Relaxed structures from a DFT study of As on Al's site in Al2O3 (R-3c)

They can include metastable forms and reference structures, such as a clean host or a free molecule. Learned potentials proposed many of the starting structures, and made any amorphous part.

A periodic cell (Al75AsO114, charge +1, net moment 1 μB), relaxed in HSE06:
190
Lattice="4.7596 10.9917 -4.3321 7.1393 -9.6178 -4.3321 -11.8989 -1.374 -4.3321" pbc="T T T"
Al -0.002 0.002 -11.069
Al -0.001 -2.747 -10.587
Al -2.38 1.374 -10.589
Al 2.365 1.378 -10.587
O -3.108 -5.383 -9.75
O -3.304 -0.001 -9.75
O 6.221 -0.001 -9.765
O -3.12 5.373 -9.753
O -0.923 -4.121 -9.748
O -3.11 -2.86 -9.749
O 1.651 -2.86 -9.748
O -0.729 -1.262 -9.747
O 4.028 -1.258 -9.742
O 1.454 0.001 -9.745
O -0.731 1.262 -9.745
O 4.027 1.267 -9.745
O -3.108 2.859 -9.747
O 1.648 2.862 -9.744
O -0.924 4.123 -9.745
Al -4.759 -5.498 -8.918
Al 0.001 -5.495 -8.909
Al -2.379 -1.373 -8.918
Al 2.374 -1.373 -8.901
Al 7.139 -1.374 -8.905
Al -4.761 2.748 -8.909
Al -0.004 2.744 -8.903
Al 4.758 2.753 -8.899
Al -2.443 6.841 -8.91
Al -4.76 -8.245 -8.423
Al -2.372 -4.125 -8.431
Al 2.378 -4.121 -8.422
Al -4.761 0.008 -8.431
Al 0 0 -8.423
Al 4.756 -0.002 -8.411
Al 9.519 0.004 -8.411
Al -2.382 4.113 -8.425
Al 2.377 4.107 -8.42
Al -4.771 8.254 -8.42
O -3.839 -9.615 -7.578
O -6.41 -8.355 -7.581
O -1.65 -8.357 -7.579
O -4.027 -6.758 -7.582
O 0.731 -6.759 -7.582
O -6.215 -5.495 -7.578
O -1.456 -5.496 -7.582
O 3.305 -5.492 -7.581
O -4.03 -4.238 -7.587
O 0.729 -4.236 -7.584
O 5.49 -4.232 -7.584
O -6.415 -2.635 -7.587
O -1.654 -2.635 -7.578
O 3.108 -2.636 -7.582
O 7.868 -2.634 -7.587
O -3.834 -1.371 -7.587
O 0.921 -1.374 -7.581
O 5.684 -1.376 -7.587
O 10.439 -1.374 -7.584
O -6.41 -0.115 -7.578
O -1.653 -0.109 -7.582
O 3.107 -0.113 -7.579
O 7.866 -0.113 -7.587
O -4.032 1.487 -7.582
O 0.727 1.482 -7.578
O 5.489 1.483 -7.584
O 10.248 1.487 -7.579
O -6.216 2.749 -7.585
O -1.458 2.749 -7.579
O 3.303 2.743 -7.58
O 8.063 2.748 -7.582
O -4.031 4.012 -7.582
O 0.726 4 -7.577
O 5.49 4.006 -7.581
O -6.415 5.608 -7.581
O -1.656 5.619 -7.588
O 3.118 5.598 -7.582
O 0.954 6.789 -7.58
O -3.85 6.866 -7.582
O -6.415 8.133 -7.58
O -1.737 8.144 -7.58
O -4.038 9.736 -7.577
Al -4.76 -2.748 -6.815
Al -7.144 -6.874 -6.743
Al -2.372 -6.871 -6.74
Al 2.383 -6.857 -6.738
Al 0.006 -2.75 -6.743
Al 4.758 -2.749 -6.742
Al 9.52 -2.75 -6.742
Al -7.14 1.38 -6.743
Al -2.383 1.381 -6.74
Al 2.379 1.371 -6.737
Al 7.14 1.375 -6.742
Al -4.772 5.492 -6.738
Al -0.022 5.451 -6.711
Al 4.769 5.487 -6.738
Al -2.408 9.658 -6.711
Al -4.75 -5.525 -6.277
Al 0.008 -5.503 -6.266
Al 4.761 -5.496 -6.255
Al -7.169 -1.368 -6.277
Al -2.36 -1.352 -6.277
Al 2.38 -1.375 -6.257
Al 7.139 -1.374 -6.261
Al -9.519 2.748 -6.257
Al 0.003 2.732 -6.254
Al 4.759 2.746 -6.255
Al -4.758 2.758 -6.266
Al 7.13 6.866 -6.266
Al 2.38 -9.593 -6.233
Al -2.402 6.857 -6.233
Al 2.402 6.856 -6.233
O 4.036 -9.729 -5.41
O 1.648 -8.126 -5.413
O 6.413 -8.13 -5.413
O -0.924 -6.869 -5.415
O 3.838 -6.87 -5.416
O -3.108 -5.609 -5.417
O 1.653 -5.608 -5.418
O 6.411 -5.608 -5.415
O -5.523 -4.012 -5.439
O -0.713 -4.015 -5.421
O 4.033 -4.01 -5.416
O -3.284 -2.778 -5.439
O -8.062 -2.748 -5.417
O 1.458 -2.748 -5.415
O 6.217 -2.747 -5.417
O -10.244 -1.485 -5.412
O -5.472 -1.455 -5.439
O -0.73 -1.488 -5.413
O 4.032 -1.487 -5.418
O -7.866 0.112 -5.413
O -3.108 0.112 -5.417
O 1.652 0.11 -5.413
O 6.411 0.11 -5.417
O -10.441 1.375 -5.413
O -5.686 1.389 -5.421
O -0.923 1.37 -5.412
O 3.837 1.373 -5.415
O -7.869 2.636 -5.415
O -3.109 2.634 -5.415
O 1.652 2.633 -5.413
O 6.41 2.634 -5.416
O -5.489 4.235 -5.418
O -0.731 4.227 -5.413
O 4.03 4.233 -5.416
O -3.306 5.49 -5.413
O 1.455 5.491 -5.41
O 6.216 5.494 -5.418
O -0.73 6.761 -5.433
O 4.038 6.757 -5.413
O 1.649 8.352 -5.433
O 6.412 8.356 -5.415
O 3.844 9.618 -5.413
Al 4.763 -8.24 -4.569
Al -2.323 -4.163 -4.578
Al 2.38 -4.124 -4.577
Al -9.52 0.005 -4.57
Al 0.005 -0.002 -4.57
Al 4.758 0 -4.586
Al -4.753 0.069 -4.578
Al -2.383 4.118 -4.567
Al 2.382 4.116 -4.569
Al 4.765 8.242 -4.567
Al 2.382 -6.87 -4.09
Al 4.754 -2.754 -4.099
As -4.76 -2.748 -4.083
Al 0.008 -2.746 -4.093
Al -7.146 1.38 -4.093
Al -2.365 1.378 -4.088
Al 2.379 1.374 -4.091
Al 0.004 5.493 -4.079
Al 4.759 5.493 -4.09
O 3.107 -5.384 -3.252
O 0.921 -4.124 -3.25
O -1.659 -2.87 -3.256
O 3.108 -2.862 -3.25
O -6.205 -0.002 -3.256
O 3.108 5.383 -3.25
O 0.728 -1.263 -3.247
O -3.977 -1.194 -3.248
O -1.448 0.002 -3.245
O 3.3 -0.004 -3.25
O -4.027 1.275 -3.25
O 0.732 1.262 -3.246
O -1.648 2.862 -3.248
O 3.109 2.858 -3.249
O 0.924 4.12 -3.247
Al -2.33 -1.371 -2.379
Al 2.375 -1.381 -2.408
Al 0.003 2.749 -2.405
Al 0.012 0.01 -1.922

A periodic cell (Al75AsO114), relaxed in HSE06:
190
Lattice="4.7596 10.9917 -4.3321 7.1393 -9.6178 -4.3321 -11.8989 -1.374 -4.3321" pbc="T T T"
Al -0.003 0.001 -11.066
Al -0.005 -2.747 -10.588
Al -2.379 1.373 -10.584
Al 2.362 1.378 -10.586
O -3.109 -2.861 -9.753
O 6.22 -0.003 -9.771
O -3.122 5.371 -9.752
O -3.109 -5.383 -9.75
O -0.925 -4.122 -9.749
O 1.642 -2.861 -9.741
O -0.731 -1.261 -9.748
O 4.009 -1.258 -9.714
O -3.302 -0.001 -9.749
O 1.45 0.001 -9.742
O -0.731 1.262 -9.741
O 4.024 1.266 -9.745
O -3.109 2.857 -9.745
O 1.649 2.856 -9.742
O -0.924 4.117 -9.747
Al -4.76 -5.494 -8.912
Al -0.002 -5.494 -8.906
Al -2.381 -1.376 -8.912
Al 2.366 -1.373 -8.893
Al 7.14 -1.374 -8.915
Al -4.76 2.745 -8.906
Al -0.001 2.744 -8.899
Al 4.764 2.748 -8.901
Al -2.432 6.853 -8.91
Al -4.759 -8.241 -8.421
Al -2.379 -4.121 -8.426
Al 2.378 -4.116 -8.423
Al -4.761 0 -8.426
Al -0.003 -0.001 -8.421
Al 4.752 -0.008 -8.416
Al 9.517 0.01 -8.416
Al -2.381 4.118 -8.424
Al 2.385 4.111 -8.417
Al -4.771 8.245 -8.417
O -3.846 -9.612 -7.575
O -6.409 -8.354 -7.578
O -1.652 -8.354 -7.579
O -4.029 -6.76 -7.582
O 0.726 -6.754 -7.581
O -6.22 -5.509 -7.597
O -1.458 -5.494 -7.582
O 3.307 -5.48 -7.579
O -4.035 -4.239 -7.593
O 0.73 -4.236 -7.583
O 5.494 -4.228 -7.586
O -6.413 -2.63 -7.593
O -1.638 -2.633 -7.597
O 3.104 -2.636 -7.575
O 7.869 -2.634 -7.587
O -3.831 -1.375 -7.593
O 0.921 -1.374 -7.578
O 5.684 -1.376 -7.587
O 10.434 -1.373 -7.586
O -6.419 -0.103 -7.597
O -1.651 -0.109 -7.582
O 3.104 -0.111 -7.57
O 7.866 -0.113 -7.587
O -4.032 1.484 -7.582
O 0.728 1.474 -7.575
O 5.491 1.478 -7.586
O 10.251 1.489 -7.57
O -6.216 2.75 -7.583
O -1.458 2.746 -7.579
O 3.307 2.74 -7.579
O 8.065 2.752 -7.575
O -4.033 4.005 -7.581
O 0.732 3.979 -7.573
O 5.501 3.998 -7.579
O -6.427 5.603 -7.579
O -1.653 5.613 -7.587
O 3.168 5.575 -7.591
O 1.038 6.681 -7.551
O -3.895 6.835 -7.591
O -6.42 8.131 -7.579
O -1.872 8.126 -7.551
O -4.059 9.742 -7.573
Al -4.759 -2.748 -6.759
Al -7.144 -6.872 -6.741
Al -2.376 -6.87 -6.737
Al 2.381 -6.844 -6.739
Al 0.004 -2.751 -6.741
Al 4.758 -2.747 -6.741
Al 9.519 -2.75 -6.741
Al -7.138 1.378 -6.741
Al -2.381 1.377 -6.737
Al 2.38 1.371 -6.734
Al 7.141 1.374 -6.741
Al -0.009 5.445 -6.716
Al -4.782 5.483 -6.739
Al 4.782 5.482 -6.739
Al -2.419 9.65 -6.716
Al -4.759 -5.514 -6.273
Al 0.004 -5.502 -6.262
Al 4.764 -5.492 -6.256
Al -7.155 -1.365 -6.273
Al -2.364 -1.365 -6.273
Al 2.38 -1.374 -6.252
Al 7.14 -1.374 -6.264
Al -9.519 2.748 -6.252
Al 0.005 2.73 -6.254
Al 4.761 2.742 -6.256
Al -4.756 2.754 -6.262
Al 7.133 6.869 -6.262
Al 2.4 -9.586 -6.245
Al 2.397 6.836 -6.245
Al -2.417 6.871 -6.245
O -5.552 -4.04 -5.481
O -3.244 -2.788 -5.48
O -5.482 -1.416 -5.48
O 4.046 -9.713 -5.381
O 1.654 -8.125 -5.412
O 6.416 -8.126 -5.41
O -0.918 -6.878 -5.42
O 3.842 -6.861 -5.408
O -3.103 -5.622 -5.423
O 1.653 -5.606 -5.417
O 6.413 -5.606 -5.416
O -0.71 -4.016 -5.42
O 4.032 -4.008 -5.417
O -8.076 -2.746 -5.423
O 1.46 -2.747 -5.413
O 6.217 -2.747 -5.421
O -10.249 -1.483 -5.41
O -0.724 -1.485 -5.415
O 4.032 -1.486 -5.417
O -7.871 0.115 -5.415
O -3.099 0.123 -5.423
O 1.652 0.109 -5.408
O 6.412 0.111 -5.421
O -10.44 1.376 -5.408
O -5.686 1.392 -5.42
O -0.919 1.374 -5.41
O 3.838 1.371 -5.416
O -7.87 2.637 -5.413
O -3.104 2.643 -5.42
O 1.655 2.629 -5.41
O 6.412 2.633 -5.417
O -5.491 4.234 -5.417
O -0.728 4.225 -5.413
O 4.037 4.225 -5.408
O -3.31 5.494 -5.412
O 1.465 5.474 -5.382
O 6.218 5.493 -5.417
O -0.728 6.761 -5.439
O 4.036 6.752 -5.412
O 1.648 8.354 -5.439
O 6.402 8.356 -5.42
O 3.844 9.622 -5.413
Al 4.767 -8.233 -4.561
Al -2.339 -4.159 -4.578
Al 2.383 -4.121 -4.574
Al -9.522 0.003 -4.567
Al 0.004 0.001 -4.567
Al 4.762 -0.001 -4.58
Al -4.747 0.053 -4.578
Al -2.381 4.125 -4.569
Al 2.386 4.109 -4.561
Al 4.758 8.24 -4.569
Al 2.386 -6.871 -4.091
Al 0.004 -2.747 -4.091
Al 4.76 -2.749 -4.094
Al -7.142 1.377 -4.091
Al -2.372 1.384 -4.085
Al 2.383 1.372 -4.089
Al 0.011 5.493 -4.084
Al 4.756 5.491 -4.091
As -4.759 -2.748 -4.004
O 3.107 -5.385 -3.251
O -1.654 -2.865 -3.255
O -6.211 -0.001 -3.255
O -4.032 1.329 -3.259
O 0.928 -4.122 -3.249
O 3.111 -2.861 -3.25
O 0.731 -1.262 -3.247
O -3.925 -1.068 -3.219
O -1.432 0.018 -3.241
O 3.3 -0.001 -3.25
O 0.739 1.267 -3.242
O -1.646 2.868 -3.247
O 3.109 2.858 -3.246
O 0.924 4.117 -3.238
O 3.111 5.38 -3.243
Al -2.331 -1.357 -2.384
Al 2.378 -1.377 -2.405
Al 0.003 2.75 -2.402
Al 0.013 0.013 -1.922

A periodic cell (Al75AsO114, charge -1, net moment 1 μB), relaxed in HSE06:
190
Lattice="4.7596 10.9917 -4.3321 7.1393 -9.6178 -4.3321 -11.8989 -1.374 -4.3321" pbc="T T T"
Al -0.009 -0.004 -11.073
Al -0.016 -2.737 -10.58
Al -2.382 1.353 -10.58
Al 2.377 1.368 -10.593
O -3.112 -5.395 -9.755
O -0.91 -4.158 -9.799
O -3.099 -2.872 -9.761
O 1.647 -2.858 -9.752
O 4.031 -1.257 -9.75
O -0.724 -1.249 -9.761
O -3.317 -0.004 -9.761
O 1.468 0.001 -9.755
O 6.216 0.003 -9.754
O -0.704 1.289 -9.799
O 4.03 1.263 -9.751
O -3.109 2.854 -9.752
O -0.929 4.121 -9.75
O 1.654 2.845 -9.746
O -3.126 5.368 -9.745
Al -4.758 -5.499 -8.905
Al 0.002 -5.492 -8.914
Al 2.381 -1.372 -8.905
Al 7.139 -1.374 -8.904
Al -4.763 2.747 -8.905
Al -0.005 2.746 -8.914
Al 4.759 2.745 -8.905
Al -2.416 6.855 -8.908
Al -2.38 -1.375 -8.741
Al -4.761 -8.249 -8.421
Al -2.375 -4.128 -8.446
Al 2.383 -4.118 -8.424
Al -4.766 -0.003 -8.446
Al 0.002 0.006 -8.446
Al 4.763 0 -8.421
Al 9.519 -0.001 -8.437
Al -2.385 4.121 -8.424
Al 2.373 4.09 -8.426
Al -4.767 8.25 -8.421
O -1.564 -2.718 -7.698
O -3.951 -1.41 -7.699
O -1.625 0.003 -7.698
O -3.833 -9.624 -7.593
O -6.415 -8.359 -7.593
O -1.659 -8.356 -7.581
O -4.036 -6.771 -7.581
O 0.724 -6.755 -7.579
O -6.224 -5.51 -7.59
O -1.46 -5.51 -7.586
O 3.305 -5.484 -7.57
O -4.043 -4.262 -7.599
O 0.741 -4.247 -7.586
O 5.496 -4.229 -7.584
O -6.427 -2.641 -7.586
O 3.124 -2.637 -7.59
O 7.872 -2.637 -7.59
O 0.952 -1.372 -7.599
O 5.686 -1.377 -7.593
O 10.443 -1.374 -7.6
O -6.421 -0.104 -7.586
O 3.121 -0.111 -7.581
O 7.869 -0.114 -7.6
O -4.048 1.509 -7.599
O 0.741 1.489 -7.586
O 5.491 1.491 -7.593
O 10.246 1.485 -7.6
O 3.306 2.74 -7.581
O 8.06 2.743 -7.59
O -6.225 2.757 -7.581
O -1.453 2.763 -7.586
O -4.039 4.022 -7.59
O 0.728 4.003 -7.579
O 5.486 4.01 -7.581
O -6.411 5.612 -7.593
O -1.664 5.603 -7.57
O 3.106 5.583 -7.579
O -3.846 6.873 -7.584
O -6.413 8.134 -7.59
O -1.668 8.129 -7.575
O -4.029 9.731 -7.581
O 0.913 6.842 -7.543
Al -4.75 -2.743 -6.792
Al -0.01 -2.744 -6.792
Al -2.38 1.362 -6.792
Al -7.139 -6.883 -6.74
Al -2.388 -6.873 -6.739
Al 2.371 -6.855 -6.727
Al 4.77 -2.743 -6.74
Al 9.521 -2.739 -6.741
Al -7.137 1.381 -6.739
Al 2.385 1.367 -6.739
Al 7.146 1.366 -6.741
Al -4.77 5.501 -6.74
Al -0.009 5.48 -6.727
Al 4.759 5.489 -6.733
Al -2.384 9.62 -6.733
Al -4.775 -5.49 -6.256
Al -0.006 -5.49 -6.265
Al 4.766 -5.498 -6.258
Al -7.13 -1.373 -6.265
Al 2.381 -1.392 -6.256
Al -0.003 2.738 -6.265
Al 4.765 2.747 -6.261
Al -9.522 2.752 -6.261
Al -4.746 2.756 -6.256
Al -2.381 6.875 -6.258
Al 7.135 6.864 -6.258
Al 2.382 -9.609 -6.248
Al 7.158 -1.367 -6.248
Al 2.37 6.866 -6.247
As -2.38 -1.375 -5.633
O 6.374 0.118 -5.467
O 4.035 -9.73 -5.429
O 1.646 -8.133 -5.406
O 6.414 -8.134 -5.422
O -0.922 -6.873 -5.415
O 3.838 -6.867 -5.412
O -3.117 -5.654 -5.409
O 1.648 -5.619 -5.412
O 6.416 -5.611 -5.418
O -5.572 -4.046 -5.421
O -0.734 -4.004 -5.416
O 4.053 -4.019 -5.413
O -3.455 -3.016 -5.4
O 1.53 -2.804 -5.421
O -8.069 -2.741 -5.412
O 6.221 -2.747 -5.42
O -10.245 -1.482 -5.406
O -5.479 -1.486 -5.416
O -0.422 -1.487 -5.4
O 4.034 -1.492 -5.418
O -7.87 0.111 -5.415
O 1.695 0.126 -5.409
O -3.263 0.378 -5.4
O -10.439 1.372 -5.419
O -5.717 1.403 -5.409
O -0.926 1.365 -5.416
O 3.847 1.383 -5.414
O -7.882 2.639 -5.414
O 1.653 2.637 -5.415
O 6.403 2.643 -5.422
O -3.097 2.726 -5.421
O -5.485 4.238 -5.418
O -0.718 4.235 -5.412
O 4.029 4.231 -5.419
O -3.306 5.518 -5.413
O 1.46 5.49 -5.406
O 6.212 5.492 -5.418
O -0.733 6.756 -5.412
O 4.028 6.755 -5.422
O 1.649 8.358 -5.429
O 6.413 8.352 -5.412
O 3.835 9.613 -5.429
Al 4.76 -8.245 -4.572
Al 2.41 -4.147 -4.576
Al -9.52 0 -4.573
Al 4.763 -0.005 -4.582
Al 2.381 4.121 -4.573
Al -2.374 4.16 -4.576
Al 4.759 8.242 -4.572
Al -2.373 -4.204 -4.545
Al -4.832 0.033 -4.545
Al 0.066 0.045 -4.545
Al 2.377 -6.881 -4.089
Al -4.8 -2.803 -4.094
Al 0.067 -2.758 -4.094
Al 4.762 -2.754 -4.092
Al -7.163 1.394 -4.094
Al -2.406 1.436 -4.094
Al 2.41 1.383 -4.094
Al 0.01 5.498 -4.089
Al 4.757 5.498 -4.089
O 3.11 -5.395 -3.252
O -1.634 -2.879 -3.265
O -4.055 -1.268 -3.265
O -1.45 0.023 -3.265
O 3.102 5.382 -3.261
O 0.933 -4.137 -3.243
O 3.118 -2.87 -3.238
O 0.757 -1.257 -3.211
O -6.236 0.013 -3.247
O 3.308 0.001 -3.247
O -4.05 1.283 -3.211
O 0.75 1.271 -3.247
O -1.644 2.875 -3.243
O 3.113 2.865 -3.249
O 0.923 4.118 -3.249
Al -2.38 -1.375 -2.446
Al 2.398 -1.376 -2.395
Al 0.005 2.749 -2.401
Al 0.007 -0.008 -1.915

A periodic cell (Al75AsO114, charge -2), relaxed in HSE06:
190
Lattice="4.7596 10.9917 -4.3321 7.1393 -9.6178 -4.3321 -11.8989 -1.374 -4.3321" pbc="T T T"
Al -0.019 -0.006 -11.09
Al -0.02 -2.731 -10.593
Al -2.379 1.348 -10.593
Al 2.373 1.369 -10.598
O -3.111 -5.394 -9.758
O -0.905 -4.165 -9.823
O -3.096 -2.875 -9.78
O 1.645 -2.856 -9.753
O 4.024 -1.256 -9.752
O -0.717 -1.244 -9.78
O -3.319 0.001 -9.78
O 1.472 0.003 -9.758
O -0.696 1.299 -9.823
O 4.023 1.268 -9.752
O -3.104 2.853 -9.753
O -0.927 4.123 -9.75
O 6.197 0.009 -9.743
O 1.654 2.845 -9.749
O -3.128 5.363 -9.744
Al -4.754 -5.493 -8.905
Al 0.002 -5.482 -8.919
Al 2.379 -1.37 -8.905
Al 7.146 -1.37 -8.916
Al -4.758 2.745 -8.905
Al -0.008 2.743 -8.919
Al 4.758 2.748 -8.91
Al -2.426 6.849 -8.907
Al -2.377 -1.372 -8.714
Al -2.375 -4.125 -8.466
Al -4.763 0.002 -8.466
Al 0.005 0.006 -8.466
Al 9.521 0.001 -8.546
Al -4.76 -8.244 -8.423
Al 2.376 -4.111 -8.42
Al 4.765 0 -8.423
Al -2.382 4.113 -8.42
Al 2.371 4.082 -8.428
Al -4.766 8.254 -8.423
O -1.554 -2.73 -7.749
O -3.965 -1.407 -7.749
O -1.614 0.02 -7.749
O -3.828 -9.622 -7.598
O -6.414 -8.352 -7.597
O -1.662 -8.35 -7.587
O -4.035 -6.767 -7.582
O 0.725 -6.745 -7.582
O -6.221 -5.507 -7.588
O -1.46 -5.508 -7.595
O 3.304 -5.473 -7.566
O -4.039 -4.257 -7.599
O 0.735 -4.235 -7.586
O 5.498 -4.219 -7.586
O -6.413 -2.637 -7.586
O 3.125 -2.634 -7.588
O 7.871 -2.64 -7.594
O 0.951 -1.369 -7.599
O 5.685 -1.378 -7.597
O 10.445 -1.368 -7.623
O -6.417 -0.099 -7.595
O 3.123 -0.111 -7.582
O 7.873 -0.114 -7.623
O -4.045 1.508 -7.599
O 0.745 1.489 -7.595
O 5.492 1.496 -7.598
O 10.246 1.487 -7.623
O 3.308 2.735 -7.587
O -6.22 2.76 -7.582
O -1.455 2.754 -7.586
O 8.059 2.752 -7.594
O -4.036 4.023 -7.588
O 0.724 4.001 -7.582
O 5.487 4.011 -7.584
O -6.404 5.613 -7.597
O -1.667 5.598 -7.566
O 3.106 5.553 -7.581
O -3.85 6.872 -7.586
O -6.404 8.136 -7.594
O -1.683 8.126 -7.574
O -4.027 9.734 -7.584
O 0.914 6.836 -7.535
Al -4.704 -2.711 -6.793
Al -0.055 -2.717 -6.793
Al 9.526 -2.724 -6.758
Al -2.374 1.311 -6.793
Al 7.159 1.361 -6.758
Al -7.134 -6.884 -6.738
Al -2.387 -6.867 -6.742
Al 2.372 -6.851 -6.726
Al 4.773 -2.736 -6.738
Al -7.131 1.383 -6.742
Al 2.386 1.366 -6.742
Al -4.772 5.502 -6.738
Al -0.008 5.48 -6.726
Al 4.755 5.486 -6.734
Al -2.384 9.631 -6.734
Al -4.775 -5.477 -6.255
Al -0.004 -5.479 -6.273
Al 4.772 -5.493 -6.259
Al -7.121 -1.375 -6.273
Al 2.376 -1.396 -6.255
Al 7.166 -1.36 -6.261
Al -0.008 2.736 -6.273
Al 4.772 2.745 -6.266
Al -9.518 2.76 -6.266
Al -4.734 2.756 -6.255
Al -2.384 6.88 -6.259
Al 7.137 6.862 -6.259
Al 2.392 -9.613 -6.231
Al 2.374 6.878 -6.231
O 6.367 0.123 -5.491
O 4.035 -9.707 -5.443
O 1.644 -8.128 -5.405
O 6.43 -8.115 -5.411
O -0.919 -6.872 -5.424
O 3.842 -6.858 -5.414
O -3.117 -5.66 -5.411
O 1.65 -5.616 -5.413
O 6.422 -5.601 -5.42
O -5.588 -4.054 -5.412
O -0.734 -4.003 -5.424
O 4.064 -4.016 -5.411
O -3.475 -3.042 -5.372
O 1.55 -2.812 -5.412
O -8.067 -2.739 -5.413
O 6.225 -2.741 -5.421
O -10.238 -1.477 -5.405
O -5.477 -1.48 -5.424
O -0.384 -1.488 -5.372
O 4.037 -1.49 -5.418
As -2.378 -1.373 -5.433
O -7.869 0.114 -5.424
O 1.705 0.131 -5.411
O -3.274 0.412 -5.372
O -10.43 1.382 -5.42
O -5.721 1.411 -5.411
O -0.921 1.366 -5.424
O 3.853 1.384 -5.417
O -7.88 2.645 -5.417
O 1.656 2.64 -5.424
O 6.406 2.648 -5.426
O -3.095 2.749 -5.412
O -5.482 4.241 -5.418
O -0.716 4.238 -5.413
O 4.034 4.224 -5.42
O -3.309 5.528 -5.411
O 1.462 5.488 -5.405
O 6.219 5.487 -5.42
O 4.038 6.736 -5.411
O -0.737 6.756 -5.414
O 1.634 8.349 -5.443
O 6.421 8.35 -5.414
O 3.856 9.607 -5.443
Al 4.762 -8.248 -4.584
Al 2.426 -4.151 -4.575
Al -9.517 0.005 -4.578
Al 4.773 -0.004 -4.587
Al 2.385 4.121 -4.578
Al -2.373 4.177 -4.575
Al 4.757 8.248 -4.584
Al -2.368 -4.217 -4.537
Al -4.846 0.041 -4.537
Al 0.081 0.058 -4.537
Al 2.379 -6.88 -4.091
Al -4.821 -2.822 -4.098
Al 0.099 -2.764 -4.098
Al 4.773 -2.746 -4.087
Al -7.168 1.406 -4.096
Al 2.424 1.387 -4.096
Al -2.411 1.468 -4.098
Al 0.014 5.501 -4.091
Al 4.762 5.501 -4.09
O 3.118 -5.396 -3.254
O 3.317 0.001 -3.25
O 3.121 2.871 -3.254
O 0.927 4.12 -3.252
O 3.103 5.382 -3.266
O 0.948 -4.147 -3.242
O -1.572 -2.974 -3.221
O 3.129 -2.869 -3.234
O -4.167 -1.269 -3.221
O 0.767 -1.253 -3.203
O -6.261 0.034 -3.249
O -1.394 0.126 -3.221
O -4.054 1.291 -3.203
O 0.782 1.287 -3.249
O -1.638 2.895 -3.242
Al -2.378 -1.372 -2.785
Al 2.402 -1.372 -2.394
Al 0.015 2.749 -2.402
Al 0 -0.009 -1.898
